First-principles data

compound & case & method & remark & lower bound for the imaginary wavenumber at the transition state [cm^-1] \\
\hline
α-cristobalite SiO2(101) surface with 4.9 single silanols/nm² & etch step (*O)3SiBr + H2O(g) → (*O)3Si(OH) + HBr(g) (H2O replacing Br), 1.63 nm² cell & r²SCAN+rVV10 & so low a frequency is only rough & 14 \\